Formula	Space group	Case	Functional	(V − V_0)/V_0 [%]
Ga2AlN3 (gallium aluminum nitride)	P3m1	under 6 GPa	PBEsol	-2.871
Sc2LuAlO6	P-6m2	at 3 GPa	r2SCAN	-1.612
Mo3Re7 intermetallic	P3m1	under 2.5 GPa	PBEsol	-0.713
NaCu3O2	R-3m	at 5 GPa	PBEsol	-5.561
1T-TaS2	P-3m1	under 4 GPa	PBE+D3(BJ)	-6.407
Ba2SnPbO6 (barium tin lead oxide)	P4/mmm	under 10 GPa	PBEsol	-6.362
MgCdSn2O6 (magnesium cadmium tin oxide)	R3	under 10 GPa	PBEsol	-6.084
MgZn3S2Se2	P3m1	under 2 GPa	PBEsol	-2.807
HfTiSe4 (hafnium titanium selenide)	P-4m2	under 4 GPa	PBEsol	-4.063
CuScO2 (copper scandium oxide)	P-6m2	under 7.5 GPa	PBEsol	-4.463
TiPtSe2Te2	P-3m1	at 4 GPa	rev-vdW-DF2	-6.762
GeBi2S2Te2	I-4m2	under 4 GPa	r2SCAN	-6.697
InBNP	P3m1	under 12 GPa	PBEsol	-7.314
Pb2SnSe3 (lead tin selenide)	I4/mmm	under 1 GPa	PBEsol	-1.746
SnSi4C5	R3m	under 12 GPa	PBE	-5.530
PbZrNAs	P3m1	at 2 GPa	rev-vdW-DF2	-2.879